a free-standing (110) film of 5 cation layers cut from zinc blende (F-43m) AlN, indexed on a 4.4 × 4.4 × 4.4 Å cell, bare by r2SCAN+rVV10 (remark: not checked against measurements) -> surface stress f along the 3.08 Å cell axis (f > 0 for tension) -1.89 N/m, surface stress σ_s perpendicular to the 3.08 Å cell vector (negative if compressive) 0.15 N/m, magnitude of the shear component of the surface stress along the 3.08 Å axis 0.01 N/m